First-principles data

Formula; System; Method; Remark; dTS(Hf–N) of the bond cleaved in the reaction [angstrom]; Lower bound on the magnitude of the imaginary vibrational frequency at the transition state [1/cm]
Ru(10-10) (clean surface); reaction Hf(NMe2)4 → Hf(NMe2)3* + NMe2* (Hf(NMe2)4 = tetrakis(dimethylamido)hafnium), in-plane cell area 0.92 nm²; r2SCAN+rVV10; "crowded by its periodic images; r2SCAN+rVV10's magnetism here may be an artefact"; 3.43; 98